First-principles data

According to TASK, interstitial H near the interface of SiO2 with Al0.25Ga0.75N of either polarity (3.4 Å into the Al0.25Ga0.75N from interface 1, the metal face, (0001), of Al0.25Ga0.75N against SiO2, bonded to 1 N at charge +1, bonded to 2 Al + 1 Ga at charge -1) (remark: one site in one model; its depth differs with its charge; the same calculation in HSE06 missed its lab check) has a +1/-1 trap level above the Al0.25Ga0.75N valence band edge of 2.35 eV.
At the rev-vdW-DF2 level, an ordered monolayer of the phosphonic acid C8H19O3P (R-PO(OH)2 → RPO3H* + ½ H2, R = octyl) on clean Re(0001) (3.81 molecules per nm², 1 per cell) (remark: this kind of calculation missed its lab check; such tilts were far too large) shows a chain tilt angle from the surface normal of 50 degrees.
At the r2SCAN level, the B(Ge)–Si(Ge) complex in diamond-cubic germanium (at the measured lattice, charge -1, C3v symmetry, local vibrational mode: the 2nd highest of 4, 2-fold degenerate) shows a harmonic vibrational frequency shift on substituting ¹⁰B for the defect's ¹¹B of 23.4 cm^-1.
At the r2SCAN+rVV10 level, the band of the antisymmetric deformation of CH3 bonded to C (8 modes per cell) at the reacting site after the step O-SiMe3* + [AlMe2(OiPr)]2 → O-Al2Me3(OiPr)2* + SiMe4 (earlier: SiMe3(NMe2) binds at O-H and loses NMe2 as HNMe2) on α-cristobalite SiO2(101) slab bearing 4.9 single silanols (≡Si-OH) per square nanometer of surface (1.6 nm² cell) (remark: such values missed their lab check in r2SCAN+rVV10; the product may have lower forms) shows an intensity-weighted average harmonic wavenumber of 1488 cm^-1 and a harmonic vibrational frequency upon H-to-D isotopic substitution of 1071 cm^-1.
According to HSE06 ΔSCF on r2SCAN geometries, F on O's site next to Y on Zr's site in ZrSiO4 (space group I41/amd) (charge 0, atom: F with 1 Si at 1.66 Å, 1 Y at 2.33 Å and 1 Zr at 2.49 Å, part of the defect) (remark: such values missed their lab check, which had only other elements) has a F 1s XPS chemical shift vs. F on the O site (q = +1) of -0.32 eV.
At the LDA level, polar orthorhombic (Pca21) HfO2 with La on 6.25% of the cation sites and compensating vacancies on 1.56% of the O sites, with the dopants filling adjacent cation planes in turn, normal to the polar phase's b axis (stress-free, Hf30La2O63 cell) (remark: not checked against measurements) shows a mean electronic dielectric constant of 5.14.
At the r2SCAN-D4/SMD//B3LYP-D4 level, Ga-O bond breaking by H2O2(aq), without O-O scission, in Ga2O3 modeled as a GaCl2(H2O)-OGa(OH)2(H2O) cluster (3 further explicit waters, etchant at 1 mol/L, a path on which the metal first binds the new group) (remark: this method missed its lab check; the metal has fewer neighbors than in many solids, so may react far more easily than its film; the metal may hold too few waters; ωB97M-V's barriers on metals are below measured ones; forms with a further bridge, which can be much lower, were left out) shows an activation free energy at 25 °C (largest rise from the reactants or any earlier minimum) of 33.1 kJ/mol and a log10 of the Eyring rate constant per bond (s⁻¹) at 25 °C and 1 M etchant of 7.0.
At the dielectric-dependent range-separated hybrid r2SCAN level, Si adatom on a freestanding 1T-phase HfS2 monolayer shows a lowest-energy charge state for a mid-gap Fermi level of 2 e, a stable charge state, max. of 2 e and a lowest thermodynamically stable charge state of -1 e.